Within r2SCAN ΔSCF, a Lu–Y defect pair (LuHf–YHf) in monoclinic hafnium oxide (space group P2_1/c, monoclinic) (charge 0, atom: Lu with 7 O at 2.13 to 2.32 Å, part of the defect) (remark: such values missed their lab check, which had only other elements) is found to have a ΔE_B(Lu 4d) relative to Lu_Hf (q = -1) of 0.54 eV, a Lu 4d BE shift due to initial-state effects, relative to the Lu-on-Hf defect at q = -1 of 0.57 eV and a final-state contribution to the Lu 4d core-level shift relative to Lu on the Hf site in charge state -1 of -0.03 eV.